First-principles data

[r²SCAN+D3(BJ)] In₂TaNbO₈ (space group #3) (remark: without LO-TO splitting): top zone-centre optical mode = 821 cm-1